Simulation summary

r2SCAN gives an added Pt atom in RuSi in #221 (Si-site kick-out, with the displaced Si kept in the cell) a magnetic moment on the Pt atom of 0 Bohr magnetons, an Ω_rel of 29.6 Å^3, a shortest Pt-Si interatomic distance of 2.57 Å and a shortest Pt-Ru interatomic distance of 2.64 Å.
r2SCAN predicts that Pt diffusing interstitially in Ta2AlC in #194 has a magnetic moment of Pt in the lowest-energy state of 0 Bohr magnetons, a ΔV_rel (ground state) of 14.8 Å^3, a shortest Pt-Al distance in the lowest-energy state of 2.28 Å and a shortest Pt-Ta distance in the lowest-energy state of 2.85 Å.